Simulation summary

r2SCAN meta-GGA predicts that Al1 Co1 Nb1 Ru1 [F-43m] has a per-atom electron population of the occupied Al(3p) states of 2.3 and a centroid of the occupied Al 3p PDOS (E_F = 0) of -3.65 eV.
r2SCAN+rVV10 predicts that Cs3 Nd1 Se6 Tm2 [C2/m] has a ⟨V_Bader⟩(Cs) of 36.7 Å^3, a ⟨V_Bader⟩(Nd) of 20.0 Å^3, a ⟨V_Bader⟩(Tm) of 15.5 Å^3 and a ⟨V_Bader⟩(Se) of 37.1 Å^3.
r2SCAN+U predicts that YbMnO4 [I41/amd] has a plasma frequency of 0.34 eV, an rms band velocity at the Fermi level of 0.57 ×10⁵ m/s, a λ × ρ_0 of 279 ×10⁻¹⁶ Ω m², a plasma frequency along the direction where it is lowest of 0.26 eV, a max. plasma freq. of 0.46 eV and a ρλ product along the best axis of 154 ×10⁻¹⁶ Ω m².
r2SCAN meta-GGA gives Ag1 Bi1 F6 Fr2 [Fm-3m] an electric field gradient (EFG) V_zz at francium nuclei of 0.00 ×10²¹ V/m², an electric field gradient (EFG) V_zz at silver nuclei of 0.00 ×10²¹ V/m², an electric field gradient (EFG) V_zz at bismuth nuclei of 0.00 ×10²¹ V/m², an electric field gradient (EFG) V_zz at fluorine nuclei of 6.58 ×10²¹ V/m² and an asymmetry parameter η of the F EFG tensor of 0.00.
r2SCAN meta-GGA gives Ag1 Ge2 La1 Mg1 [I-4m2] a bare intraband plasma frequency ħω_p of 3.74 eV, a minimum unscreened plasma energy over polarizations of 3.24 eV, an energy of the lowest-lying plasmon of 13.54 eV, an opaque-surface solar absorptance α_sol of 49 %, a fraction of daylight transmitted by a 10-nm-thick film of 24 % and a width of the energy range where the principal components of Re ε differ in sign of 0.00 eV.
HSE06 hybrid DFT predicts that Hg1 O4 Pu1 [P2₁/c] has a calculated band gap of 2.41 eV.
r2SCAN meta-GGA predicts that Ag1 Hf1 O6 Te1 [C2/c] has a formation energy per atom of -1.67 eV per atom.
r2SCAN + SOC gives Sr5SnS6 [C2/m] a VB spin splitting of 0.00 meV, a valence-band spin-splitting constant of 0.00 eV Å, a spin splitting Δ_CB of 0.00 meV and a spin-splitting parameter α of the conduction band of 0.00 eV Å.
r2SCAN+U shifted to the HSE06 gap predicts that Cr1 K1 O4 Sr1 [Pnma] has a refractive index n along [100] at λ = 589 nm of 1.94, a real part of the refractive index for E ∥ b at 589 nm of 2.00 and a c-axis refractive index at 589 nm of 1.95.
r2SCAN+rVV10 gives C₁₀H₁₄FN₅O₅ [P2₁] a formation energy per atom of -0.44 eV per atom.
r2SCAN+U gives Mg2 Mn3 O8 [C2/m] a Pugh's ductility index (B/G) of 2.76, a longitudinal wave speed c_L of 6.95 km s⁻¹, a transverse wave speed c_T of 3.43 km s⁻¹, a mean sound velocity v_m of 3.85 km s⁻¹, a T_Debye of 530 K and a minimum phonon thermal conductivity of 1.6 W/mK.
r2SCAN+U predicts that O7 P2 V1 [P2₁/c] has a conduction-band effective mass of 2.70 mₑ.